Formula; Symmetry; Method; r2SCAN plasma frequency [eV]; ρ(300 K) for 8 nm × 8 nm wire from r2SCAN [μΩ cm]; Ziman resistivity ρe-ph at T = 77 K (r²SCAN) [μΩ cm]; Temperature coefficient of the phonon-limited resistivity at room temperature in r2SCAN [% per K]; Drude relaxation time at room temperature (r2SCAN) [fs]; Ratio of the largest to the smallest principal resistivity
trigonal Ta2N; P-31m; r²SCAN; 4.02; 27.8; 4.88; 0.369; 10.3; 2.18